Task: estimate the PBEsol result for Cd₄SnSiO₈ (C2/m).
Answer: average nearest-neighbor distance around Sn (CN = 6) 2.094 Å and average nearest-neighbor distance around Si (CN = 6) 1.865 Å

Q: What does PBEsol give for the point defect Lu_Th in ThBiSe (P4/nmm) (substituted fraction x = 1/8) (remark: doubtful)?
A: The average DOS within approximately ±0.4 eV of the Fermi level is 0.537 states/eV per atom.

Q: What does LDA give for a neutral O interstitial in CdAs2O6 (P-31m) (27-atom cell, from the pure elements) (remark: doubtful: it includes the strain energy of another functional's geometry)?
A: The defect formation enthalpy ΔHf is 1.5 eV.

Task: estimate the PBEsol result for a film with its surfaces parallel to the (112̄0) planes of PdAu (t ≈ 8 Å, outermost Au atoms replaced with Zn).
Answer: average DOS within approximately ±0.2 eV of the Fermi level 0.561 states/eV per atom

Task: estimate the r²SCAN result for BaAu₂ (112̄0) (P6/mmm) (film 4.8 angstroms in thickness) (remark: doubtful: it includes the strain energy of another functional's geometry).
Answer: γ_surf 0.7 J m-2

Task: estimate the PBE+D3(BJ) result for NbMoS₃Se (P3m1).
Answer: formation enthalpy -1.0 eV per atom

Q: What does PET-MAD-S 1.6+D3(BJ) (machine-learned potential) give for TaNbAsP (Pc)?
A: The Voigt–Reuss–Hill shear modulus is 103.3 GPa, the VRH-averaged elastic modulus E is 257.8 GPa and the νH is 0.248.

Q: What does PBEsol give for the (110) surface of PtNiGeSi (P4mm) (4.7 Å film)?
A: The mean nearest-neighbour (NN) spacing is 2.329 Å, the film thickness (nucleus to nucleus) is 2.628 Å and the shortest interatomic distance is 2.250 Å.

Task: estimate the LAK result for Ta₂Nb₂AsP₃ (Pmm2) (remark: doubtful: it includes the strain energy of another functional's geometry).
Answer: formation enthalpy -0.9 eV per atom

Q: What does PET-MAD-S 1.6 (machine-learned potential) give for Sn3Si5 (P-43m)?
A: The aggregate compressional wave velocity VP is 5.277 km s⁻¹, the aggregate shear-wave velocity VS is 2.992 km s⁻¹ and the θD^el is 337.2 K.

Task: estimate the PBEsol result for the neutral point defect v_Ga in InGaBP₃ (P3m1) (supercell size: 24 atoms).
Answer: average outward displacement of the defect's nearest neighbors -0.241 Å and largest displacement magnitude among host-lattice atoms 0.365 Å

Task: estimate the PBEsol result for WMo (001) (P2₁/m) (film 10.3 angstroms in thickness).
Answer: work function φ 4.3 eV

Task: estimate the PBE result for B19 TiAu (110) (film 7.3 angstroms in thickness).
Answer: magnetization M 0.4 μB/atom

Q: What does PBE give for MgZn (100) (Pmmn) (film 9.3 angstroms in thickness)?
A: The mean nearest-neighbour (NN) spacing is 2.768 Å, the film thickness (nucleus to nucleus) is 7.842 Å and the shortest interatomic distance is 2.688 Å.

Q: What does PBE give for BiS₂ (001) (C2/m) (film 4.4 angstroms in thickness)?
A: The ionisation energy is 5.6 eV.

Q: What does PBEsol give for the point defect Mg_Al (next to 3 As and 1 P) in Al₂PAs (R3m) (in-plane biaxial strain of +0.5%, (0001) orientation (pseudocubic {111}), 1-in-14 substitution)?
A: The lattice constant a is 3.961 Å, the unit-cell parameter c is 19.50 Å, the average distance from the dopant site to its 4 nearest neighbors is 2.540 Å and the per-atom volume change ΔV/V0 is 1.074 %.